Computed values

compound, symmetry, method, result
Co3Ni2Pd2, C2/m, r²SCAN, m(Ni) 0.86 Bohr magnetons; m(Pd) 0.22 Bohr magnetons
AgCuZrSe3, Cmcm, r²SCAN shifted to the HSE06 gap, "long-wavelength refractive index 3.50; optical permittivity ε_opt 12.2; n at 589 nm 4.40; long-wavelength birefringence 0.447; double refraction for 589 nm light 1.251; E_onset (direct absorption, α = 1/μm) 0.96 eV"